DFT results

compound  symmetry  functional  remark  result
monoclinic NaP₅  #11  r2SCAN+rVV10  without LO-TO splitting  ω_max(Γ) 513 cm-1
monoclinic ScY₂LuCl₆  #8  r2SCAN+rVV10  -  crystallographic density Dx 4.14 g cm⁻³; formation energy with respect to competing phases 0 meV atom⁻¹; atomization energy per atom 4.71 eV per atom
tetragonal BiNb₂  #129  r²SCAN  -  V/N 23 Å³ per atom
vaterite-type samarium borate  #15  r²SCAN  4f moments left out  magnetic moment per atom 0.0 μB/atom
CaY2Te3  P-3m1  r2SCAN+rVV10  -  crystallographic density Dx 5.58 g cm⁻³; formation energy with respect to competing phases 19 meV atom⁻¹; atomization energy per atom 4.74 eV per atom; density of states at the Fermi level 0.38 per eV per atom
SrRu4Sb12  Im-3  PBEsol, quasi-harmonic to first order  -  average αL (PBEsol, 300–1000 K) 9.3 ×10⁻⁶ K⁻¹; orientationally averaged linear TEC α at T = 300 K (GGA-PBEsol) 8.8 ×10⁻⁶ K⁻¹; Grüneisen γ (PBEsol, 300 K) 1.57; PBEsol temperature derivative of pressure at constant volume at 300 K 2.67 MPa/K
tetragonal Cu₂SrAs₂  #129  r²SCAN  -  crystallographic density Dx 6.51 g cm⁻³; formation energy with respect to competing phases -18 meV atom⁻¹; atomization energy per atom 3.67 eV per atom; density of states at the Fermi level 0.33 per eV per atom
orthorhombic LuLi₄NaSi₂O₈  #57  r2SCAN, at 300 K with vibrations  -  equilibrium volume at 300 K (r2SCAN + phonons) 10.57 Å³ per atom
tetragonal PdCa₂H₄  #107  r²SCAN  -  V/N 13 Å³ per atom
BaCaCdSb2  Cmc21  HSE  -  calculated smallest direct gap 1.04 eV
trigonal Al₂Ga₄O₉  #165  an optimally tuned hybrid (PBE-based, with a spin-orbit correction)  -  calculated lowest direct band gap minus fundamental band gap from the optimally tuned hybrid 0.17 eV
HfGeAs  P4/nmm  GGA-PBEsol  -  enthalpy of formation -0.7 eV per atom
rhombohedral Sn₂PbI₆  #166  HSE06 with spin-orbit coupling  -  CBM spin splitting (HSE06) 0.000 meV; HSE06+SOC band gap 1.86 eV; HSE06 spin splitting at the valence band maximum 0.000 meV; Rashba parameter at the conduction band minimum (HSE06) 0.00 eV Å; Rashba spin-orbit coupling parameter at the top of the valence band in HSE06 0.00 eV Å; Eg^dir − Eg (HSE06+SOC) 0.00 eV
tetragonal ordered TlI₁.₅Br₀.₅  #107  r2SCAN+rVV10  -  enthalpy of formation -0.5 eV per atom
rhombohedral ordered K₀.₅Na₂.₅As  #166  r²SCAN  -  V/N 23 Å³ per atom
trigonal ordered Sc₀.₂Ga₀.₈N  #156  r2SCAN+rVV10  -  V/N 11 Å³ per atom